DFT results

Gd3Ag3Ge2Si in P-62m
functional: r²SCAN
number of 5d electrons per gadolinium atom in filled states: 2.2
normalized first moment of the occupied Gd 5d projected density of states about E_F: -2.53 eV
number of 4f electrons per gadolinium atom in filled states: 7.0
normalized first moment of the occupied Gd 4f projected density of states about E_F: -5.43 eV
number of 4d electrons per silver atom in filled states: 9.7
normalized first moment of the occupied Ag 4d projected density of states about E_F: -5.16 eV